First-principles data

When Al3Ga2Sc [P-4m2] is calculated with TM, the volume is 17.5 Å³/atom. We ran PBEsol on BMgN2Na [I-4m2] (-0.75% [001] uniaxial strain) and found that its volume is 14.8 Å³/atom. When SrHfO3 [Cmcm] (+3% biaxial strain in the (010) plane) is calculated with PBEsol, the volume is 14.1 Å³/atom. When Al4As3GaN2 [I-4m2] is calculated with HSE06, the volume is 16.8 Å³/atom. When yttrium orthoscandate (YScO3) [Imma] is calculated with SCAN+rVV10, the volume is 12.5 Å³/atom. When Ge2NiSiSr [Fmm2] is calculated with PBEsol, the volume is 17.9 Å³/atom. When AsMgPPb [I212121] is calculated with PET-MAD-S 1.6 (machine-learned potential), the volume is 27.9 Å³/atom. When HgS2Se2Zn3 [Cmm2] is calculated with MACE-MPA-0 (machine-learned potential), the volume is 23.5 Å³/atom.